Calculated properties

Within DFT-r2SCAN, Sr2Cu2Zn15 (R-3m) is found to have a V/N of 16 Å3/atom. Within DFT-r2SCAN, CaBePF (P4/nmm) is found to have an average electron effective mass of 0.48 m0. Pu2C3-type Ce2C3 was studied in DFT-r2SCAN, where its N(EF) equals 0.70 per eV per atom. Within r2SCAN+rVV10, lanthanum copper tin selenide (LaCuSnSe3) (Cmcm, no. 63) is found to have a mean Bader atomic volume of lanthanum of 21.4 Å^3, a mean Bader atomic volume of copper of 14.7 Å^3, a mean Bader atomic volume of tin of 24.1 Å^3 and a mean Bader atomic volume of selenium of 30.6 Å^3.